SnBi12O20 [I23, #197], N_{O}, growth environment most conducive to this defect, lattice site 8c (0.39, 0.39, 0.39); r2SCAN with HSE06 band edges (remark: further charges may be stable); formation energy at the VBM for charge state +3: -0.56 eV; formation energy at the VBM for charge state +2: 1.11 eV; formation energy at the VBM for charge state +1: 2.61 eV; formation energy at the VBM for charge state 0: 3.49 eV; formation energy at the VBM for charge state -1: 4.64 eV
RbPbIO6 [P6322], (10-12) surface, ending in O over O; r²SCAN; surface formation energy: 0.71 J/m^2
InBiS3(102) [Pnma, #62], S-terminated, with Bi beneath, from the bulk band edges; HSE; EA: 4.26 eV
Sr3P6O6N8 [P-3, #147], O_{i}; r2SCAN with HSE06 band edges; zero-phonon line for electron capture in charge state -1: 4.22 eV; lattice relaxation energy for electron capture by the -1 charge state: 1.23 eV; ⟨ħω⟩ (e⁻ capture, initial q = -1): 85 meV; Huang–Rhys factor (lower bound) for electron capture in the -1 charge state: 14.5; classical barrier for nonradiative electron capture in the -1 charge state: 1.81 eV; free-to-bound emission peak (radiative electron capture, initial q = -1): 2.99 eV
Ru2YP2(001) [I4/mmm, #139], Y-terminated, with P beneath and, on the other side, P-terminated, with 2 Ru beneath; r²SCAN; surface energy γ̄ (mean of top and bottom surfaces): 1.23 J/m^2; mean surface stress (f_xx + f_yy)/2 (tension positive): 0.4 N/m
α-Cr2Ti(311), Cr-terminated, with Ti beneath; r²SCAN; work function: 4.01 eV
Ir2SrAs2(001) [I4/mmm, #139], terminated by half a layer of Sr, with As beneath; r²SCAN; surface formation energy: 0.63 J/m^2
BaSb2Se4 [P21/c], Sb vacancy, site 4e at 0.4 0.03 0.59, in the growth that favours it most; r2SCAN+rVV10 with HSE06 band edges; formation energy ΔE_f with the Fermi level at the center of the bandgap: 0.40 eV
CsNO3(11-20) [P31, #144], O-terminated, with half a layer of O, Cs2N2O2 (out of Cs3N3O2), 2 O (out of 3 O) and O beneath, from the bulk band edges; r²SCAN; EA: 2.16 eV
double perovskite MoZnBa2O6, Co_{Zn}; r2SCAN with HSE06 band edges (remark: further charges may be stable); emission bandwidth at room temperature for electron capture by a center of charge +2: 0.59 eV
ErKO2 [R-3m, #166], K_{i}; DD-RSH-CAM (remark: further charges may be stable; 4f levels left out); donor level (1+/0) above E_v: 6.86 eV; donor level (1+/0) below E_c: 0.48 eV
VNb3O8 [Cm, #8]; r²SCAN; magnetization: 0.22 T; spin polarization at the Fermi level: 60 %
TaI2Cl3 [P-1, #2], V_{Cl}, Wyckoff position 2i (0.27, 0.0, 0.25), chemical potentials set by the decomposition products; r2SCAN+rVV10 with HSE06 band edges (remark: further charges may be stable); formation energy at the VBM for charge state +1: -0.64 eV; formation energy at the VBM for charge state 0: 1.00 eV
face-centered cubic Rh, single silver impurity atom; r²SCAN (remark: it replaces Rh); solution energy E_sol (elemental solute reference): 1.09 eV; dissolution energy at saturation: 1.09 eV; solute-induced volume change: 3.1 Å³ per solute atom; strongest solute–vacancy binding energy among neighboring sites: 0.10 eV
CuRbO2(010) [Cmcm, #63], Rb-terminated, with 2 O beneath, from the bulk band edges; HSE; EA: 1.37 eV
FeLa2BaS5(112) [I4/mcm, #140], terminated by half a layer of Fe2S2, with S beneath; r²SCAN; surface formation energy: 0.60 J/m^2
AgAsTeO6 [P-31c, #163], Pm_{Ag}; HSE (remark: further charges may be stable; 4f levels left out); double donor level (2+/1+) above E_v: 1.87 eV; double donor level (2+/1+) below E_c: 0.24 eV; donor level (1+/0) above E_v: 2.05 eV; donor level (1+/0) below E_c: 0.06 eV
half-Heusler PtScSb(100), terminated by half a layer of Pt, with ScSb beneath, from the bulk band edges; HSE; VBM depth below vacuum: 4.07 eV
CrMn3S6(0001) [R-3, #148], terminated by half a layer of Cr, with 3 S beneath; r²SCAN; local magnetic moment of the topmost Cr atoms: 3.13 μB; local magnetic moment of the topmost Mn atoms: 3.48 μB
ZnZrSc2N(100) [P4/mmm, #123], ScZn-terminated, with ScZrN beneath; r²SCAN; work function: 2.89 eV
Ga3Au2PdMg3(10-10) [P-62m, #189], Mg-terminated, with Au beneath; r²SCAN; half the trace of the surface stress tensor (tensile positive): 1.2 N/m
3C-SiC, (V_{Si}–B_{C}) defect complex; HSE (remark: B_C–v_Si(+1) can rearrange into a lower defect; v_Si can rearrange into a lower defect); complex binding energy for (B_{C}-V_{Si})^{1+} from B_{C}^{1+} + V_{Si}^{0} (isolated defects minus complex): 1.87 eV
Mn2BaO3(011) [Immm, #71], terminated by half a layer of Ba, with O beneath, from the bulk band edges; HSE; VBM depth below vacuum: 2.83 eV
Ge3O4 [P42/mbc], interstitial H; r2SCAN with HSE06 band edges; emission bandwidth at room temperature for electron capture by a center of charge 0: 0.66 eV